First-principles data

Compound  Symmetry  Method  Result
NH₄TcO₄  I4₁/a  r2SCAN+rVV10  2p-projected electron count per O site in the occupied bands 4.7; occupied O 2p band center relative to the valence band maximum -1.56 eV
AuBa₂F₆  Cmce  r2SCAN shifted to the HSE06 gap  na(589 nm) 1.68; refractive index nb at 589 nm 1.69; refractive index nc at 589 nm 1.63